Computed values

4H-SiC(11$\bar{2}$0) surface covered with H atoms, reaction CH4(g) + H* → CH3* + H2(g) (exchange with a surface group; the two bonds swap partners) at a surface Si atom, calculated in a cell of 1.07 square nanometers
functional: r2SCAN+rVV10
d(C–Si) of the new bond in the product: 1.88 Å